| formula | symmetry | theory | result |
|---|---|---|---|
| Ti4N3 | I4/mmm | SevenNet-0 (machine-learned potential) | stiffness matrix element C44 109.5 GPa; ν_VRH 0.272; longitudinal wave velocity of the polycrystalline aggregate 9.299 km/s; polycrystalline transverse sound velocity 5.208 km/s; θD from elastic constants 778.7 K |
| PtMoTa2 | P4/mmm | MACE-MPA-0 (machine-learned potential) | stiffness matrix element C44 63.87 GPa; ν_VRH 0.365; longitudinal wave velocity of the polycrystalline aggregate 4.550 km/s; polycrystalline transverse sound velocity 2.099 km/s; θD from elastic constants 275.0 K |
| Ta3WC3 | R3m | MACE-MPA-0 (machine-learned potential) | stiffness matrix element C44 15.27 GPa; ν_VRH 0.410 |
| FeV3Nb2 | R-3m | SevenNet-0 (machine-learned potential) | stiffness matrix element C44 41.08 GPa; ν_VRH 0.396; longitudinal wave velocity of the polycrystalline aggregate 5.726 km/s; polycrystalline transverse sound velocity 2.378 km/s; θD from elastic constants 327.9 K |
| Co5Zr | F-43m | DFT (PBEsol) | stiffness matrix element C44 90.49 GPa; maximum site-projected spin moment 1.669 Bohr magnetons; ν_VRH 0.325; longitudinal wave velocity of the polycrystalline aggregate 6.013 km/s; polycrystalline transverse sound velocity 3.061 km/s; θD from elastic constants 444.6 K |
| CdHg3Zn4Te8 | P3m1 | SevenNet-0 (machine-learned potential) | stiffness matrix element C44 9.74 GPa; ν_VRH 0.370; longitudinal wave velocity of the polycrystalline aggregate 2.799 km/s; polycrystalline transverse sound velocity 1.271 km/s; θD from elastic constants 133.1 K |
| WLi3O3H3 | R3 | MACE-MPA-0 (machine-learned potential) | stiffness matrix element C44 10.45 GPa; ν_VRH 0.322; longitudinal wave velocity of the polycrystalline aggregate 4.445 km/s; polycrystalline transverse sound velocity 2.276 km/s; θD from elastic constants 345.0 K |
| Sr2CoZnO2S2 | P3m1 | MACE-MPA-0 (machine-learned potential) | stiffness matrix element C44 28.38 GPa; ν_VRH 0.291; longitudinal wave velocity of the polycrystalline aggregate 4.687 km/s; polycrystalline transverse sound velocity 2.545 km/s; θD from elastic constants 315.4 K |
| AgPdV2S4 | P312 | PET-MAD-S 1.6 (machine-learned potential) | stiffness matrix element C44 17.26 GPa; ν_VRH 0.321; longitudinal wave velocity of the polycrystalline aggregate 5.311 km/s; polycrystalline transverse sound velocity 2.726 km/s; θD from elastic constants 356.8 K |
| Ti2Ta | Fd-3m | DFT (r2SCAN) | stiffness matrix element C44 5.77 GPa; maximum site-projected spin moment 0.765 Bohr magnetons; ν_VRH 0.456; longitudinal wave velocity of the polycrystalline aggregate 4.205 km/s; polycrystalline transverse sound velocity 1.194 km/s; θD from elastic constants 156.5 K |
| AlPd3AgNi | P-6m2 | PET-OMat-S (machine-learned potential) | stiffness matrix element C44 2.31 GPa; ν_VRH 0.428 |
| SnCr2CdO6 | R3 | DFT (r2SCAN) | stiffness matrix element C44 92.87 GPa; maximum site-projected spin moment 2.603 Bohr magnetons; ν_VRH 0.300; longitudinal wave velocity of the polycrystalline aggregate 6.905 km/s; polycrystalline transverse sound velocity 3.690 km/s; θD from elastic constants 551.2 K |